{"formula": "gaseous Ir(NH3)", "case": "name: ammineiridium", "xc": "ωB97X-D3(BJ)", "Ir Hirshfeld charge [e]": -0.31, "ammine ligand charge (Hirshfeld) [e]": 0.31, "spin population (Hirshfeld) of the iridium atom": 1.00, "spin population on the ammine ligand from Hirshfeld analysis": 0.00}
{"formula": "Hf₀.₅Zr₀.₅O₂:Sc (Pca2₁, 6.25% cation-site substitution, 1.56% of O sites vacant for charge balance)", "case": "Hf₁₅Zr₁₅Sc₂O₆₃ SQS (one configuration), (001) film strained biaxially by -3%, collective polarization reversal with role reversal of polar and spacer layers", "xc": "DFT-LDA", "remark": "the same calculation in r2SCAN+rVV10 missed its lab check; real films switch at far lower fields", "intrinsic coercive field for forward switching, from the steepest slope of the energy path [MV/cm]": 12.2, "intrinsic coercive field from the maximum slope of the switching path, backward [MV/cm]": 9.8}
{"formula": "L10 ZnPt", "sg": "P4/mmm, tetragonal", "case": "crystal structure from r2SCAN", "xc": "r2SCAN meta-GGA", "specific Sharvin conductance, (001) plane [×10¹⁵ S/m²]": 0.857, "specific Sharvin conductance, (100) plane [×10¹⁵ S/m²]": 0.659, "specific Sharvin conductance, (110) plane [×10¹⁵ S/m²]": 0.606, "specific Sharvin conductance, (101) plane [×10¹⁵ S/m²]": 0.718, "specific Sharvin conductance, (111) plane [×10¹⁵ S/m²]": 0.675}
{"formula": "4H-SiC", "sg": "P6₃mc, hexagonal", "case": "boron at an interstitial site (Bᵢ)", "xc": "DD-RSH-CAM", "nearest-neighbour B–C distance, charge state -1 [Å]": 1.45}
{"formula": "a-InGaZnO (In:Ga:Zn = 3:1:1)", "case": "O atom (bonded to 3 In and 1 Zn at 1.96 to 2.26 Å), melt-quench model no. 1, without defects", "xc": "r2SCAN meta-GGA", "remark": "such values missed their lab check; a learned potential made the glass", "¹⁷O quadrupole coupling C_Q (eQV_zz/h) [MHz]": -2.34, "electric-field-gradient (EFG) asymmetry η": 0.32}
{"formula": "amorphous SiO2", "case": "reaction Si-O + HF → Si-F + H-O of one molecule with one Si-O bond, at one 1.62 Å bond picked as typical, with the attacked Si bonded to 4 O, and the leaving O to 2 Si at an angle of 128° to the bond", "xc": "r²SCAN+rVV10", "remark": "not checked against measurements; a learned potential made the glass", "encounter complex energy relative to the infinitely separated molecule and glass [eV]": -0.40}
{"formula": "polar orthorhombic (Pca21) ZrO2 with Lu on 6.25% of the cation sites and Ta on 6.25% of the cation sites", "case": "stress-free, one quasi-random Zr28Lu2Ta2O64 cell", "xc": "HSE06 hybrid DFT", "mean static k value at fixed strain": 24.9, "low-frequency dielectric constant along [100], the long axis, at constant strain": 21.1, "strain-clamped static dielectric constant εbb": 27.2, "εcc(0) at fixed strain, c being the polar axis": 26.5}
{"formula": "reaction Co(cyclo[C(CHCH3)CHCHCHCH])(EtCp)* → Co(EtCp)* + cyclo[C(CHCH3)CHCHCHCH]* on Si-terminated CoSi2(111)", "xc": "harmonic transition-state theory on optB88-vdW//rev-vdW-DF2", "remark": "the same calculation in rev-vdW-DF2 missed its lab check on barriers; the saddle is mainly another motion than the bond's breaking", "log10 of the forward rate coefficient in s⁻¹ at 200 °C": -4.8, "log10 of the forward rate coefficient in s⁻¹ at 300 °C": -1.6, "log10 of the forward rate coefficient in s⁻¹ at 400 °C": 0.6, "log10 of the backward rate constant in site⁻¹ s⁻¹ at 300 °C and unit coverages": -13.2}
{"formula": "a-In-Ga-Zn-O (In:Ga:Zn = 2:1:2) containing an O_i defect", "case": "site with a peroxide configuration at q = 0, one O bonded to two Zn (1.94, 1.95 Å), the other to Ga (1.90 Å) and Zn (2.10 Å), EF at the CBM, referenced to ½O₂", "xc": "HISS", "remark": "a learned potential made the glass; not checked against measurements, and a related check on crystals missed; a single hole may be bound too weakly; one site in one model", "defect formation energy E^f[X^q] for q = -1 [eV]": 0.21}
{"formula": "rutile GeO2", "sg": "P42/mnm", "case": "interstitial P, with the pure elements as reservoirs", "xc": "rev-vdW-DF2 with HSE06 band edges", "remark": "a lower state may be missing; an unsure finite-size correction; not checked against measurements", "formation energy for EF in the middle of the band gap [eV]": 1.92, "lowest-formation-energy charge state at midgap [e]": 5}
{"formula": "a-InGaZnO (In:Ga:Zn = 1:2:1)", "case": "Ga atom (bonded to 4 O; to 5 O without the defect; 2.38 Å from the defect) at an O vacancy holding two H (charge +2; as one H on metal and a hydroxyl; the missing O was bonded to 1 In, 2 Ga and 1 Zn; nearest metals Zn at 1.8 Å, In at 2.0 Å, Ga at 2.4 Å, Ga at 2.8 Å and Ga at 3.2 Å)", "xc": "r2SCAN meta-GGA", "remark": "not checked against measurements; a learned potential made the glass; includes a lasting rearrangement of the glass; without the cell's charged background, about 0.2 eV higher per unit of positive charge; with the core hole its sign may differ", "Ga 1s XPS binding energy shift (initial-state approximation) referenced to the mean of all Ga sites in the defect-free film [eV]": 0.12, "Ga 1s binding energy shift in the initial-state approximation, relative to the same atom without the defect [eV]": 0.20}
{"formula": "gaseous WF5Cl⁻", "case": "doublet, anion of: chloropentafluorotungsten", "xc": "ωB97X-D3(BJ)", "widest F–W–F angle [degrees]": 179}